r2SCAN meta-GGA run on In4AlP3As2 [R3m, No. 160] finished: average electron effective mass = 0.06 mₑ
optB88-vdW run on HfTiN2BrCl [Pm] (remark: doubtful) finished: average electron effective mass = 0.54 mₑ
DFT (PBEsol) run on Mg4ZnO5 [C2/m] finished: average electron effective mass = 0.32 mₑ
DFT (PBE) run on Na3LiAl4O8 [C2, No. 5] finished: average electron effective mass = 0.44 mₑ
DFT (PBEsol) run on MgPbF4 [P4/mmm, No. 123] finished: average electron effective mass = 0.91 mₑ
PBE+D3(BJ) run on Bi2Te3 [R-3m, No. 166] (remark: doubtful: the gap is so narrow that the bands may be inverted) finished: average electron effective mass = 0.09 mₑ [observed: electron mass = 0.58 m_e (tetradymite, density-of-states)]
optB88-vdW run on Sn2Ge2Te3S3 [P21] finished: average electron effective mass = 0.44 mₑ
PBE+D3 run on In3Se2S [Cm, No. 8] finished: average electron effective mass = 0.09 mₑ
BLYP run on ScGaAlInO6 [R3, No. 146] finished: average electron effective mass = 0.37 mₑ
DFT (PBE) run on ordered Cd0.8Hg0.2Te [Imm2, No. 44] (remark: doubtful: the gap is so narrow that the bands may be inverted) finished: average electron effective mass = 0.02 mₑ
rev-vdW-DF2 run on 2H-MoTe2 [P63/mmc], sheet, 2 layers finished: average electron effective mass = 0.55 mₑ
PBE+D3(BJ) run on In6Se5S [Cm, No. 8] finished: average electron effective mass = 0.07 mₑ
TASK run on rhombohedral SbI3 (remark: doubtful) finished: average electron effective mass = 0.95 mₑ
DFT (PBEsol) run on Sc9Al2InN12 [C2/m, No. 12] (remark: doubtful) finished: average electron effective mass = 0.33 mₑ
DFT (PBEsol) run on cubic Rb2Se finished: average electron effective mass = 0.31 mₑ
PBE+D3(BJ) run on Sn2S3Se [Cm], sheet, 3 layers (remark: doubtful) finished: average electron effective mass = 0.40 mₑ
GLLB-SC run on Pb3STe2 [I4/mmm, No. 139] finished: average electron effective mass = 0.19 mₑ
PW91 run on Zn2SnSiN4 [Pc] finished: average electron effective mass = 0.18 mₑ
r²SCAN+rVV10 run on LiBiCl2Br2 [Cmmm, No. 65] finished: average electron effective mass = 0.58 mₑ
r2SCAN meta-GGA run on Pb3ZrHfSnO9 [Pm] finished: average electron effective mass = 0.38 mₑ
rVV10 run on Sn2Ge6TeSSe6 [Cm, No. 8] (remark: doubtful) finished: average electron effective mass = 0.48 mₑ
r²SCAN+D3(BJ) run on HfZrS2Se2 [Cm, No. 8], two-dimensional (2D) nanosheet, thickness 1 layer (remark: doubtful) finished: average electron effective mass = 0.41 mₑ
rVV10 run on BiSbSe2Te [R3m, No. 160], two-dimensional (2D) nanosheet, 2-layer slab finished: average electron effective mass = 0.09 mₑ
revTPSS run on CsKSe [F-43m, No. 216] finished: average electron effective mass = 0.35 mₑ